Computed values

When a near-interface H interstitial at Al₂O₃ on In₀.₅Ga₀.₅As(110) (0.3 Å into the amorphous Al2O3 from interface 2, the lower (110) face of In0.5Ga0.5As against Al2O3, bonded to 1 As at charge +1, bonded to 1 Al + 1 Ga at charge -1) is calculated with HSE (remark: one site in one model; one charge is only metastable; includes a wider rearrangement of the stack; this method missed its lab check), the transition level above valence band of In0.5Ga0.5As (+1/-1) is 0.62 eV, the transition level below conduction band of In0.5Ga0.5As (+1/-1) is -0.10 eV, the transition level above valence band of amorphous Al2O3 (+1/-1) is 3.91 eV and the transition level below conduction band of amorphous Al2O3 (+1/-1) is 1.53 eV.